With transition-state theory on r2SCAN+rVV10, we obtain for the reaction O-H* + Ru(EtCp)2 → O-Ru(EtCp)* + EtCpH (Ru(EtCp)2 = bis(ethylcyclopentadienyl)ruthenium) at a full inhibitor layer of (dimethylamino)dimethyl(octyl)silane (bound by SiMe2(nOct)(NMe2) + H* → SiC10H23* + C2H7N; 0.7 per nm²) on amorphous SiO₂ with a methylated surface, used as a model of SiOCH, having 2.8 Si-CH₃ and 1.4 OH per square nanometer (supercell area 1.45 nm², p_gas = 10 Pa) (remark: not checked against measurements; one patch of a glass that a learned potential made; the slab may have a lower form; with estimated vibrations) a log10(k_des/s⁻¹) of the gaseous product at 250 °C of 4.1 and a log10 of the reactive sticking coefficient at 250 °C of -24.6.